First-principles data

compound  case  method  Hirshfeld charge on the Hf atom [e]  Hirshfeld charge on each Cl atom [e]  Hirshfeld charge on the bis(trimethylsilyl)amido ligand [e]  Hirshfeld spin population on the Hf atom  Hirshfeld spin population on each Cl atom  Hirshfeld spin population on the bis(trimethylsilyl)amido ligand
gaseous HfCl3(hmds)⁻  doublet, anion of: (bis(trimethylsilyl)amido)trichlorohafnium  ωB97X-D3(BJ)  0.44  -0.32  -0.48  0.76  0.03  0.13